r²SCAN+rVV10//rev-vdW-DF2 predicts that SiH3SiH2 on N(CH3)2-precovered Mo(321) (3.6 N(CH3)2/nm²) (1.11 nm² cell) (remark: the same calculation in rev-vdW-DF2 missed its lab check on clean surfaces; an adsorbed state may be short-lived; an adsorbate has partly split) has a change in adsorption energy from the clean surface (positive if weaker) of 2.82 eV.